Simulation summary

formula	space group	theory	remark	ΔH$_{mix}$ relative to Sb$_{2}$SSe$_{2}$ (R-3m) and As$_{2}$SSe$_{2}$ (R-3m) [meV/atom]
SbAsSSe$_{2}$	C2/m, No. 12	rev-vdW-DF2	doubtful: the cell and its end members may not have kept one structure	20.40